Computed values

[PBEsol on HSE06 geometries] HZO in Pc, monoclinic, Al–N defect pair (Al_Zr–N_O), polar orthorhombic phase, Hf and Zr in alternate (001) planes, charge +3, spin 1/2, on the O site with 1 Hf and 2 Zr at a mean 2.11 Å, about C1 symmetry, nucleus: Hf with 7 O at 2.06 to 2.30 Å, 3.1 Å from the atom with the most spin (remark: the isotropic part lacks core polarization): ¹⁷⁷Hf Fermi contact hyperfine interaction = 22.5 MHz, ¹⁷⁷Hf dipolar HFC A_dip (A∥ = A_iso + 2A_dip) = 3.28 MHz
[DD-PBE0 on HSE06 geometries] HfO2 in Pca21, Ti on Hf's site next to Y on Hf's site, charge 0, spin 1/2, about C1 symmetry, nucleus: Hf with 7 O at 2.08 to 2.20 Å, 2.13 Å from the atom with the most spin (remark: hardly checked against measurements for such a metal; a lower, rearranged state exists; the electron may be partly the host's own; the isotropic part lacks core polarization): ¹⁷⁷Hf Fermi contact hyperfine interaction = -16.3 MHz, ¹⁷⁷Hf dipolar HFC A_dip (A∥ = A_iso + 2A_dip) = -0.49 MHz
[HSE] zircon-type hafnium orthosilicate, F–La defect pair (F_O–La_Hf), charge -1, spin 1/2, about Cs symmetry, nucleus: Hf with 7 O at 2.07 to 2.22 Å and 1 F at 2.37 Å, 3.31 Å from the atom with the most spin (remark: this charge is never the stable one; the isotropic part lacks core polarization): ¹⁷⁷Hf Fermi contact hyperfine interaction = 13.3 MHz, ¹⁷⁷Hf dipolar HFC A_dip (A∥ = A_iso + 2A_dip) = 1.17 MHz
[DD-PBE0 on HSE06 geometries] aluminum nitride, Hf–vacancy defect pair (Hf_Al–V_Al), charge -1, spin 1/2, about C1 symmetry, nucleus: Hf with 5 N at 1.93 to 2.54 Å, part of the defect, 4.3 Å from the atom with the most spin (remark: the isotropic part lacks core polarization): ¹⁷⁷Hf Fermi contact hyperfine interaction = -0.33 MHz, ¹⁷⁷Hf dipolar HFC A_dip (A∥ = A_iso + 2A_dip) = 0.13 MHz